First-principles data

NaLaP2O7 in #62; r²SCAN; average net Bader charge per Na atom: 0.91 e; average net Bader charge per La atom: 2.34 e; average net Bader charge per P atom: 3.87 e; average net Bader charge per O atom: -1.57 e
C20H36NiS8 in #2; r2SCAN+rVV10; average net Bader charge per Ni atom: 0.56 e; average net Bader charge per C atom: -0.08 e; average net Bader charge per H atom: 0.02 e; average net Bader charge per S atom: 0.07 e
La2Rh2Al in #64; r²SCAN; average net Bader charge per La atom: 1.27 e; average net Bader charge per Rh atom: -1.82 e; average net Bader charge per Al atom: 1.09 e
C7H5F2NO in #4; r2SCAN+rVV10; average net Bader charge per C atom: 0.43 e; average net Bader charge per H atom: 0.19 e; average net Bader charge per O atom: -1.25 e; average net Bader charge per N atom: -1.34 e; average net Bader charge per F atom: -0.69 e
NdSb2 in #64; r2SCAN+rVV10; average net Bader charge per Nd atom: 1.52 e; average net Bader charge per Sb atom: -0.76 e
CoPt in #141; r²SCAN; average net Bader charge per Co atom: 0.54 e; average net Bader charge per Pt atom: -0.54 e
Sr2Bi in #139; r2SCAN+rVV10; average net Bader charge per Sr atom: 1.21 e; average net Bader charge per Bi atom: -2.09 e
Y2NiCu4Ga3 in #115; r²SCAN; average net Bader charge per Y atom: 1.75 e; average net Bader charge per Ni atom: -0.42 e; average net Bader charge per Cu atom: -0.55 e; average net Bader charge per Ga atom: -0.29 e
NaAgRuBr6 in #163; r2SCAN+rVV10; average net Bader charge per Na atom: 0.86 e; average net Bader charge per Ag atom: 0.59 e; average net Bader charge per Ru atom: 1.08 e; average net Bader charge per Br atom: -0.42 e
Ba2GeTe3 in #15; r2SCAN+rVV10; average net Bader charge per Ba atom: 1.39 e; average net Bader charge per Ge atom: 0.53 e; average net Bader charge per Te atom: -1.10 e
C11H11NO6 in P-1; r2SCAN+rVV10; average net Bader charge per C atom: 0.51 e; average net Bader charge per H atom: 0.29 e; average net Bader charge per O atom: -1.23 e; average net Bader charge per N atom: -1.35 e
Mo2AlSi3 in #1; r²SCAN; average net Bader charge per Mo atom: -0.26 e; average net Bader charge per Al atom: 1.80 e; average net Bader charge per Si atom: -0.43 e
ZrFeCo2 in #166; r²SCAN; average net Bader charge per Zr atom: 1.48 e; average net Bader charge per Fe atom: -0.20 e; average net Bader charge per Co atom: -0.64 e
BaSr2Ge3S9 in P-1; r2SCAN+rVV10; average net Bader charge per Ba atom: 1.55 e; average net Bader charge per Sr atom: 1.58 e; average net Bader charge per Ge atom: 1.45 e; average net Bader charge per S atom: -1.01 e
Ba2SnN2 in #64; r²SCAN; average net Bader charge per Ba atom: 1.37 e; average net Bader charge per Sn atom: 0.60 e; average net Bader charge per N atom: -1.67 e
Ni6ZnAl in #187; r²SCAN; average net Bader charge per Ni atom: -0.39 e; average net Bader charge per Zn atom: 0.33 e; average net Bader charge per Al atom: 1.99 e
RuC3O3Br2 in #12; r2SCAN+rVV10; average net Bader charge per Ru atom: 1.02 e; average net Bader charge per C atom: 1.11 e; average net Bader charge per O atom: -1.16 e; average net Bader charge per Br atom: -0.44 e
Ti3PtC in #74; r²SCAN; average net Bader charge per Ti atom: 1.56 e; average net Bader charge per Pt atom: -2.51 e; average net Bader charge per C atom: -2.16 e
Rb2LiIrF6 in #225; r²SCAN; average net Bader charge per Rb atom: 0.91 e; average net Bader charge per Li atom: 0.93 e; average net Bader charge per Ir atom: 1.69 e; average net Bader charge per F atom: -0.74 e
Ba2Ag4InGe3 in P-4m2; r²SCAN; average net Bader charge per Ba atom: 1.28 e; average net Bader charge per Ag atom: -0.39 e; average net Bader charge per In atom: 0.19 e; average net Bader charge per Ge atom: -0.39 e
MnScN2 in #12; r²SCAN; average net Bader charge per Mn atom: 1.52 e; average net Bader charge per Sc atom: 1.88 e; average net Bader charge per N atom: -1.70 e
Nb2TeO8 in #12; r²SCAN; average net Bader charge per Nb atom: 2.83 e; average net Bader charge per Te atom: 3.62 e; average net Bader charge per O atom: -1.16 e
YFe6Zn6 in Immm; r²SCAN; average net Bader charge per Y atom: 1.68 e; average net Bader charge per Fe atom: -0.11 e; average net Bader charge per Zn atom: -0.17 e
Sr3GeTe4 in #31; r2SCAN+rVV10; average net Bader charge per Sr atom: 1.48 e; average net Bader charge per Ge atom: 0.49 e; average net Bader charge per Te atom: -1.23 e